[r²SCAN] Ta2CoB2 (Immm), (112) surface: surface energy per unit area = 3.2 J/m²
[r²SCAN] Ba3PbF8 (No. 139): average volume per atom = 19 A^3/atom